Simulation summary

r²SCAN+rVV10//rev-vdW-DF2 gives the reaction SiSiSi* → Si2* + Si* on Mo(110) (remark: the same calculation in rev-vdW-DF2 missed its lab check; no saddle, as the path falls straight to the products) an energy of the proposed path's top above the adsorbed reactant of 0.62 eV.
RPBE ΔSCF on r²SCAN+rVV10 geometries gives a surface Al atom (bonded to 6 Ni and 4 Al, and to S of the adsorbate; level with the adsorbate-free surface's top heavy atom; one of 2 alike) beside reacted COS (split into CO (on Ni) and S (on Al and Ni)) on pristine NiAl(110) (1.08 nm⁻² coverage) (remark: its lab check passed, but had no case like this; its calibration, in a metal, may not carry over; other products may be lower) a core-level Al 2p3/2 binding energy (from the Fermi level, calibrated to one measured line) of 72.82 eV.
ωB97X-D3(BJ) predicts that the silylation channel of the gas-phase SiH2Cl2 + Si2Cl6 reaction leading to SiHCl2SiCl3 + SiHCl3 has an activation entropy at 298 K and 1 bar (from separated reactants, singlet path) of -182.9 J/(mol K) and a zero-point contribution to the activation enthalpy (from separated reactants, singlet path) of 3.9 kJ/mol.
PBEsol ΔSCF on r²SCAN+rVV10 geometries predicts that a C atom (in C6H18HfN3; bonded to 3 H and N; one of 6 alike) of the adsorbed product of the step Hf(NMe2)4 → Hf(NMe2)3* + NMe2* on clean Ge(100)-p(2×2) with buckled dimers (0.78 nm⁻² coverage) (remark: its lab check passed, but had no case like this; the product may have lower forms) has a core-level C 1s binding energy (from the vacuum level of the adsorbate-free surface, calibrated to one measured line) of 290.49 eV.
transition-state theory on r²SCAN+rVV10 (no better than guessing on published processes) predicts that the initial uptake of tricarbonyl(trimethylenemethane)ruthenium after the inhibitor acetylacetone (enol) (100 Pa; a layer with a one-molecule gap in each cell wherever it stays) on wurtzite CoO(0001) with 5.7 bridging OH per nm² (a model of cobalt's native oxide) versus amorphous SiO2 with 4.1 OH per nm² (precursor supplied at 10 Pa) (remark: this method missed its lab check on sticking probabilities; first steps on ideal surfaces, not a film's selectivity; one patch of a glass that a learned potential made; the reference surface relaxed to a lower form; the slab has a lower form; this approach missed its lab check on selectivity; uptake on oxidised Co may be too high) has a log10 of the uptake rate on oxidised Co over that on SiO2 (150 °C) of -2.3.
PBEsol on rescaled r²SCAN geometries predicts that a free-standing 0.62 nm thick (111) film of NiSi2 (space group Fm-3m) (6 atomic layers, both faces Si-terminated and cut 0.78 Å above the next Ni layer, with 8 O atoms/nm² adsorbed in an ordered layer on the top face) (remark: not checked against measurements) has an adsorption energy per O atom (against ½ O2, negative if bound, without zero-point energy) of -2.43 eV.
DFT (r2SCAN) gives Ti migration by the interstitial mechanism in beta-Ga2O3 (space group C2/m) (path: the lowest for long-range travel along one line, charge +4) (remark: not checked against measurements) a migration barrier of 0.82 eV.
ωB97M-V//ωB97X-D3(BJ) predicts that gaseous CaH (name: calcium monohydride) has a Ca 4s share of the orbital emptied by vertical ionization of 71 %, a H 1s share of the orbital emptied by vertical ionization of 15 %, a share of the orbital emptied by vertical ionization that lies outside the free atoms' occupied shells of 14 % and a root-mean-square radius of the orbital emptied by vertical ionization of 2.3 Å.